compound & symmetry & system & method & remark & result \\
\hline
cleavage of the GeCl$_{2}$–CO bond in gas-phase GeCl$_{2}$(CO) & - & - & r²SCAN-D4//ωB97X-D3(BJ) & not checked against measurements & bond cleavage energy at 0 K 0.14 eV \\
Ir(111) surface, no adsorbates or surface termination groups & - & reaction TiCl3* → TiCl2* + Cl* (further dissociation; following TiCl4 → TiCl3* + Cl*; the grafted Ti is bonded to three Ir of the surface), 1.02 nm² simulation cell & RPBE//r²SCAN+rVV10 & not checked against measurements & energy barrier 0.46 eV; reverse reaction barrier 0.08 eV \\
Rh$_{2}$Si & #62 & monocrystalline with (111) top facet, current flow along [1$\bar{1}$0], zero surface specularity & r²SCAN + a Boltzmann size-effect model & not checked against measurements; its bulk resistivity comes from a calculation that missed its lab check & 295 K resistivity of a square nanowire, 5 nm × 5 nm cross-section 91.9 μΩ·cm; 295 K resistivity of a square nanowire, 10 nm × 10 nm cross-section 76.1 μΩ·cm; 295 K resistivity of a square nanowire, 20 nm × 20 nm cross-section 68.5 μΩ·cm \\
fluorosilicate glass (SiOF) with 7% F (modelled as Si36F8O68) & - & one H2O molecule, at one cell's bottleneck, in a ring of 11 Si and 11 O atoms, centred 1.96 Å from the nearest atom of the undisturbed glass, closest contact H to O 2.30 Å, at the transition state & r²SCAN+rVV10 & the glass is a bond-switching model & q$_{Bader}$(molecule) 0.01 e; bond length (maximum over the molecule's bonds) 0.968 Å; maximum displacement d$_{max}$ of any glass atom 0.74 Å; strain energy stored in the glass 0.33 eV \\
Al(N(CH$_{3}$)$_{2}$)2 + CoCl$_{2}$ → Al(N(CH$_{3}$)$_{2}$)2Cl + CoCl (all species adsorbed, CoAl(110), Al/Co termination) & - & - & RPBE//rev-vdW-DF2 & this method puts whole depositions too far uphill; the program warned about an electronic state & reaction energy with each species adsorbed separately -0.90 eV \\
cluster of 2 Rh atoms on the clean β-Mo$_{2}$N(001) surface & - & no chemical reaction with the support & RPBE & the same calculation in r2SCAN+rVV10 missed its lab check; rests on an intact structure that is metastable against reacting with the surface & energy of the heaped or upright form less the flat-lying form 1.71 eV \\
InGaZnO$_{4}$ & #10 & N$_{\mathrm{O}}$-Al$_{\mathrm{Zn}}$, Ga and Zn ordered in rows, charge +1, spin 1/2, on the O site with 2 Ga and 2 Zn at a mean 2.03 Å, about Cs symmetry, nucleus: O with 2 Ga at 1.92 Å, 1 Zn at 2.03 Å and 1 Al at 2.22 Å, 2.79 Å from the atom with the most spin & PBEsol on HSE06 geometries & - & ¹⁷O isotropic hyperfine coupling constant -14.6 MHz; anisotropic part b of the ¹⁷O hyperfine interaction (A∥ = a$_{iso}$ + 2b) -5.06 MHz; quadrupolar coupling constant χ of oxygen-17 3.79 MHz; integrated spin magnetization in the atom's Voronoi volume 0.030 electrons \\
wurtzite Al$_{0.67}$Sc$_{0.33}$N doped with 16.7% Y on the cation sites & - & (0001) film, +3% biaxial strain, one Al$_{24}$Sc$_{16}$Y$_{8}$N$_{48}$ SQS, single-domain & r²SCAN & not checked against measurements & elastic tensor component C$_{11}$ 235 GPa; elastic tensor component C$_{12}$ 131 GPa; elastic tensor component C$_{13}$ 119 GPa; elastic tensor component C$_{33}$ 137 GPa; elastic tensor component C$_{44}$ 115 GPa \\
gas-phase ligand-exchange reaction NbF$_{5}$ + Si$_{2}$H$_{6}$ → NbHF$_{4}$ + SiH$_{3}$SiH$_{2}$F & - & - & PBE0-D3(BJ)//ωB97X-D3(BJ) & not checked against measurements & H(TS) − H(separated reactants) at 298 K on the singlet (S = 0) surface 71.5 kJ/mol \\
adsorbate-free Cu (111) facet & - & B atom (in BBr2; bonded to 2 Br, and to 3 Cu of the surface) of reacted BBr3 (split into BBr2 (on Cu) and Br (on Cu)), adsorbed at an areal density of 1.14/nm² & r²SCAN on r²SCAN+rVV10 geometries & other products may be lower & atoms-in-molecules (AIM) charge on B in the ground state 0.73 e; atoms-in-molecules (AIM) charge on B with the core vacancy present and its charge counted -0.43 e; number of electrons gained by the adsorbate on core-hole formation from Bader analysis, which overestimates the charge transfer 1.32 \\
Cd_Ga in free-standing monolayer GaS & - & - & rev-vdW-DF2 & a lower bound, as the guest's own compounds aren't counted; not checked against measurements & Ga-rich formation energy for charge state q = 0, with cadmium supplied from its hcp metal 1.39 eV; S-rich formation energy for charge state q = 0, with cadmium supplied from its hcp metal 0.11 eV \\
cleavage of the BCl(OH)–OH bond in gas-phase BCl(OH)$_{2}$ & - & - & B2GP-PLYP-D3(BJ)//ωB97X-D3(BJ) & not checked against measurements & bond cleavage energy at 0 K 6.23 eV \\